DFT results

Q: What does HSE06 on r2SCAN geometries give for an In atom (bonded to 5 O; 3.69 Å from the defect) at an O vacancy holding one H (charge -1; as H on metal; the missing O was bonded to 1 In, 1 Ga and 1 Zn; nearest metals Ga at 1.4 Å, In at 1.7 Å, Zn at 2.2 Å, Zn at 3.3 Å and In at 3.5 Å) in amorphous InGaZnO4 (remark: such values missed their lab check, which had only other elements; a learned potential made the glass; metals trap two of the electrons, and in HSE06 such forms are almost never as stable as charge +1)?
A: The quadrupole coupling C_Q of ¹¹⁵In is 284 MHz.

Task: estimate the r2SCAN result for an In atom (bonded to 5 O; 3.22 Å from the defect) at an O vacancy holding one H (charge +1; as H on metal; the missing O was bonded to 3 In and 1 Zn; nearest metals Zn at 1.8 Å, In at 2.2 Å, In at 2.4 Å, In at 2.6 Å and In at 3.2 Å) in amorphous In-Ga-Zn oxide (In:Ga:Zn = 2:1:2) (remark: such values missed their lab check, which had only other elements; a learned potential made the glass; the sign means little, as η is near 1).
Answer: quadrupole coupling C_Q of ¹¹⁵In -187 MHz and field-gradient asymmetry η 0.99

Q: What does HSE06 on r2SCAN geometries give for an In atom (bonded to 5 O; 2.27 Å from the defect) at an O vacancy (charge +2; the missing O was bonded to 1 In and 3 Zn; nearest metals In at 2.3 Å, Zn at 2.4 Å, Zn at 2.5 Å, Zn at 2.7 Å and Zn at 3.3 Å) in a-In-Zn-O (cation ratio In:Zn = 1:2) (remark: such values missed their lab check, which had only other elements; a learned potential made the glass)?
A: The quadrupole coupling C_Q of ¹¹⁵In is 231 MHz.

Task: estimate the LAK on r2SCAN geometries result for an In atom (bonded to 5 O at 2.12 to 2.25 Å) in a-In-Ga-O (cation ratio In:Ga = 2:1) (defect-free, quenched sample 1) (remark: such values missed their lab check, which had only other elements; a learned potential made the glass; the sign means little, as η is near 1).
Answer: quadrupole coupling C_Q of ¹¹⁵In -219 MHz

Task: estimate the HSE06 on r2SCAN geometries result for an In atom (bonded to 6 O; 3.25 Å from the defect) at an O vacancy holding two H (charge +2; as one H on metal and a hydroxyl; the missing O was bonded to 2 In and 2 Ga; nearest metals Ga at 2.0 Å, In at 2.2 Å, Ga at 2.2 Å, In at 2.7 Å and Ga at 3.4 Å) in amorphous In-Ga oxide (In:Ga = 3:1) (remark: such values missed their lab check, which had only other elements; a learned potential made the glass).
Answer: quadrupole coupling C_Q of ¹¹⁵In 121 MHz

Q: What does HSE06 on r2SCAN geometries give for an In atom (bonded to 4 O and 1 H; to 5 O without the defect; 1.84 Å from the defect) at an O vacancy holding one H (charge +1; as H on metal; the missing O was bonded to 3 In and 1 Zn; nearest metals Zn at 1.7 Å, In at 2.2 Å, In at 2.5 Å, In at 2.6 Å and In at 3.4 Å) in amorphous In-Ga-Zn oxide (In:Ga:Zn = 3:1:2) (remark: such values missed their lab check, which had only other elements; a learned potential made the glass; includes a lasting rearrangement of the glass)?
A: The quadrupole coupling C_Q of ¹¹⁵In is 189 MHz.

Task: estimate the HSE06 on r2SCAN geometries result for an In atom (neighbours O at 2.03, 2.09, 2.10, 2.13 and 2.32 Å; nearest metal In at 3.10 Å; 2.57 Å from the defect) at interstitial H (charge +1; as a hydroxyl; nearest metals In at 2.6 Å, In at 2.7 Å, In at 2.9 Å, In at 3.0 Å and In at 3.2 Å) in amorphous In-Zn oxide (In:Zn = 5:1) (remark: such values missed their lab check, which had only other elements; a learned potential made the glass).
Answer: quadrupole coupling C_Q of ¹¹⁵In -320 MHz and field-gradient asymmetry η 0.36

Q: What does LAK on r2SCAN geometries give for an In atom (bonded to 7 O at 2.12 to 2.56 Å) in a-In-Ga-O (cation ratio In:Ga = 1:1) (defect-free, quenched sample 1) (remark: such values missed their lab check, which had only other elements; a learned potential made the glass)?
A: The quadrupole coupling C_Q of ¹¹⁵In is 110 MHz.

Task: estimate the r2SCAN result for an In atom (bonded to 5 O; 3.59 Å from the defect) at an O vacancy holding one H (charge +1; as H on metal; the missing O was bonded to 2 In and 1 Zn; nearest metals In at 2.0 Å, Zn at 2.1 Å, In at 2.1 Å, Ga at 3.5 Å and In at 3.5 Å) in a-InGaZnO (In:Ga:Zn = 4:2:3) (remark: such values missed their lab check, which had only other elements; a learned potential made the glass).
Answer: quadrupole coupling C_Q of ¹¹⁵In -162 MHz and field-gradient asymmetry η 0.59

Q: What does LAK on r2SCAN geometries give for an In atom (bonded to 5 O; to 6 O without the defect; 3.25 Å from the defect) at interstitial H (charge -1; as H on metal; nearest metals In at 1.9 Å, In at 1.9 Å, In at 2.8 Å, Zn at 3.0 Å and Zn at 3.2 Å) in amorphous In-Ga-Zn oxide (In:Ga:Zn = 5:1:6) (remark: such values missed their lab check, which had only other elements; a learned potential made the glass; usually not the lowest form at this charge)?
A: The quadrupole coupling C_Q of ¹¹⁵In is -337 MHz.

Q: What does LAK on r2SCAN geometries give for an In atom (bonded to 5 O; 3.77 Å from the defect) at an O vacancy holding one H (charge -1; as H on metal; the missing O was bonded to 1 In, 2 Ga and 1 Zn; nearest metals Ga at 1.8 Å, In at 2.0 Å, In at 2.2 Å, Zn at 2.5 Å and In at 3.2 Å) in a-InGaZnO (In:Ga:Zn = 1:2:1) (remark: such values missed their lab check, which had only other elements; a learned potential made the glass; the structure isn't a minimum in HSE06; metals trap two of the electrons, and in HSE06 such forms are almost never as stable as charge +1)?
A: The quadrupole coupling C_Q of ¹¹⁵In is -249 MHz.

Task: estimate the LAK on r2SCAN geometries result for an In atom (bonded to 6 O at 2.13 to 2.40 Å) in a-InGaZnO (In:Ga:Zn = 10:1:1) (defect-free, quenched sample 4) (remark: such values missed their lab check, which had only other elements; a learned potential made the glass).
Answer: quadrupole coupling C_Q of ¹¹⁵In 201 MHz

Q: What does r2SCAN give for an In atom (bonded to 5 O; 3.83 Å from the defect) at interstitial H (charge -1; as H on metal; nearest metals In at 1.8 Å, In at 2.2 Å, Ga at 2.6 Å, In at 2.8 Å and In at 3.4 Å) in a-InGaZnO (In:Ga:Zn = 3:1:1) (remark: such values missed their lab check, which had only other elements; a learned potential made the glass; usually not the lowest form at this charge; includes a lasting rearrangement of the glass)?
A: The quadrupole coupling C_Q of ¹¹⁵In is 193 MHz and the field-gradient asymmetry η is 0.21.

Task: estimate the r2SCAN result for an In atom (bonded to 6 O; 2.58 Å from the defect) at an O vacancy (charge 0; the missing O was bonded to 4 In; nearest metals In at 1.7 Å, In at 1.9 Å, In at 2.1 Å, In at 2.6 Å and Zn at 3.2 Å) in a-InGaZnO (In:Ga:Zn = 5:1:3) (remark: such values missed their lab check, which had only other elements; a learned potential made the glass; it may ionize in a larger cell).
Answer: quadrupole coupling C_Q of ¹¹⁵In 162 MHz and field-gradient asymmetry η 0.89

Task: estimate the r2SCAN result for an In atom (bonded to 5 O and 1 H; to 6 O without the defect; 2.08 Å from the defect) at an O vacancy holding two H (charge +2; as one H on metal and a hydroxyl; the missing O was bonded to 1 In and 2 Ga; nearest metals Ga at 1.8 Å, In at 2.1 Å, Ga at 2.2 Å, In at 3.3 Å and Ga at 3.6 Å) in a-In-Ga-O (cation ratio In:Ga = 1:2) (remark: such values missed their lab check, which had only other elements; a learned potential made the glass; the structure isn't a minimum in HSE06).
Answer: quadrupole coupling C_Q of ¹¹⁵In 379 MHz and field-gradient asymmetry η 0.16

Q: What does LAK on r2SCAN geometries give for an In atom (with a share of the trapped electrons; neighbours O at 2.15, 2.19 and 2.26 Å; nearest metal In at 2.97 Å; 1.96 Å from the defect) at an O vacancy (charge 0; the missing O was bonded to 3 In and 1 Zn; nearest metals In at 2.0 Å, In at 2.4 Å, Zn at 2.6 Å, In at 2.8 Å and Zn at 3.4 Å) in amorphous In-Zn oxide (In:Zn = 1:1) (remark: such values missed their lab check, which had only other elements; a learned potential made the glass)?
A: The quadrupole coupling C_Q of ¹¹⁵In is -312 MHz and the field-gradient asymmetry η is 0.61.

Task: estimate the LAK on r2SCAN geometries result for an In atom (neighbours O at 2.12, 2.13, 2.14, 2.15 and 2.25 Å; nearest metal In at 3.23 Å; 2.0 Å from the defect) at an O vacancy (charge +2; the missing O was bonded to 4 In; nearest metals In at 2.0 Å, In at 2.4 Å, In at 2.5 Å, In at 2.7 Å and In at 3.2 Å) in In$_2$O$_3$ with an amorphous structure (remark: such values missed their lab check, which had only other elements; a learned potential made the glass; includes a lasting rearrangement of the glass).
Answer: quadrupole coupling C_Q of ¹¹⁵In -190 MHz and field-gradient asymmetry η 0.87

Task: estimate the r2SCAN result for an In atom (bonded to 6 O; 3.83 Å from the defect) at an O vacancy holding two H (charge +2; as one H on metal and a hydroxyl; the missing O was bonded to 2 In and 2 Zn; nearest metals Zn at 1.8 Å, Zn at 2.3 Å, In at 2.5 Å, In at 2.6 Å and Zn at 2.8 Å) in a-In-Zn-O (cation ratio In:Zn = 1:3) (remark: such values missed their lab check, which had only other elements; a learned potential made the glass).
Answer: quadrupole coupling C_Q of ¹¹⁵In -80 MHz and field-gradient asymmetry η 0.83

Task: estimate the HSE06 on r2SCAN geometries result for an In atom (bonded to 6 O at 2.06 to 2.39 Å) in amorphous In-Ga-Zn oxide (In:Ga:Zn = 2:2:1) (defect-free, quenched sample 4) (remark: such values missed their lab check, which had only other elements; a learned potential made the glass).
Answer: quadrupole coupling C_Q of ¹¹⁵In 290 MHz

Task: estimate the HSE06 on r2SCAN geometries result for an In atom (bonded to 5 O; to 4 O without the defect; 2.89 Å from the defect) at interstitial H (charge -1; as H on metal; nearest metals In at 1.9 Å, In at 2.1 Å, In at 2.9 Å, In at 3.0 Å and Zn at 3.4 Å) in amorphous In-Ga-Zn oxide (In:Ga:Zn = 4:1:1) (remark: such values missed their lab check, which had only other elements; a learned potential made the glass; usually not the lowest form at this charge).
Answer: quadrupole coupling C_Q of ¹¹⁵In -118 MHz

Q: What does HSE06 on r2SCAN geometries give for an In atom (bonded to 5 O; 3.61 Å from the defect) at interstitial H (charge +1; as a hydroxyl; nearest metals Zn at 2.7 Å, In at 2.7 Å, In at 2.9 Å, Zn at 3.0 Å and In at 3.2 Å) in amorphous In-Zn oxide (In:Zn = 2:1) (remark: such values missed their lab check, which had only other elements; a learned potential made the glass)?
A: The quadrupole coupling C_Q of ¹¹⁵In is -170 MHz.

Q: What does LAK on r2SCAN geometries give for an In atom (bonded to 5 O at 2.05 to 2.23 Å) in amorphous In-Ga-Zn oxide (In:Ga:Zn = 1:1:4) (defect-free, quenched sample 3) (remark: such values missed their lab check, which had only other elements; a learned potential made the glass; the sign means little, as η is near 1)?
A: The quadrupole coupling C_Q of ¹¹⁵In is 243 MHz.

Task: estimate the r2SCAN result for an In atom (bonded to 6 O; 3.31 Å from the defect) at interstitial H (charge +1; as a hydroxyl; nearest metals Zn at 2.5 Å, Zn at 2.6 Å, Zn at 2.6 Å, Zn at 2.9 Å and Zn at 3.0 Å) in amorphous In-Ga-Zn oxide (In:Ga:Zn = 1:1:2) (remark: such values missed their lab check, which had only other elements; a learned potential made the glass; includes a lasting rearrangement of the glass).
Answer: quadrupole coupling C_Q of ¹¹⁵In -242 MHz and field-gradient asymmetry η 0.86